ZnCd3S4 in Pm-3m / SevenNet-0 (machine-learned potential) (remark: doubtful: the cell and its end members may not have kept one structure) / CdS–ZnS mixing energy (Fm-3m endmembers as reference) 27.61 meV/atom
Zn3CdS4 in Pm-3m, #221 / hybrid DFT (HSE06) (remark: doubtful: the cell and its end members may not have kept one structure) / CdS–ZnS mixing energy (Fm-3m endmembers as reference) 44.26 meV/atom